Simulation summary

DFT (PBEsol) run on Si-doped Σ13 (510)[001] symmetric tilt grain boundary in bcc Mo, 1 solute atom per 0.76 nm² (remark: the same calculation in r2SCAN missed its lab check) finished: energy change on moving the solute from a substitutional site in bulk Mo to the most stable segregation site = -0.88 eV